First-principles data

compound  space group  system  theory  remark  result
C6H6BFO2  P21/c  -1% biaxial strain in the (010) plane  r2SCAN meta-GGA  -  hole mass (harmonic mean over directions) 3.760 m_e
ZnHfNbC  P2/m  -  MACE-MPA-0 (machine-learned potential)  -  formation energy -0.50 eV per atom
ZnIrF6  R-3  -  TM  doubtful: the gap is so narrow that the bands may be crossed or inverted  calculated band gap 0.10 eV
PbSi6C3Ge4  R3m  -  GFN1-xTB (tight binding)  -  density of states within about 0.4 eV of the Fermi level 0.092 states/eV per atom
Cr2ZrS4  C2/m  spins alternating (100) planes  vdW-DF2  -  density of states within about 0.4 eV of the Fermi level 0.667 states/eV per atom; largest spin moment on one atom 2.774 μB
inverse perovskite Ti3InN  -  -1% biaxial strain in the (001) plane  PET-OMat-S (machine-learned potential)  -  energy relative to the unstrained cell 1.472 meV/atom; mean in-plane stress, positive in tension -1.569 GPa
BaCu2TiS4  I222  at 3 GPa  HSE06 hybrid DFT  -  longest distance from S to its first shell of neighbours 2.252 Å; change in volume -7.576 %
CsRbNiI5  Imm2  -  HSE06 hybrid DFT  -  calculated band gap 0.58 eV
PSeCl  P21/m  -  rev-vdW-DF2  without LO-TO splitting  highest zone-center phonon 376 cm⁻¹
CoGeNi2Si4  Pmm2  -  OFR2  doubtful: the average over energy may be far from the value at the Fermi level itself, and can even change the other way  density of states within about 0.2 eV of the Fermi level 0.427 states/eV per atom
V2TiReS8  Pmm2  -  r2SCAN+D3(BJ)  -  density 4.662 g/cm³; mean distance to the nearest neighbour 2.357 Å; lattice constant a 3.173 Å; lattice constant b 12.04 Å; lattice constant c 5.523 Å; mean distance from the Re site to its 6 nearest neighbours 2.378 Å
SiSn  P63mc  -  r2SCAN0  -  volume 26.5 Å³ per atom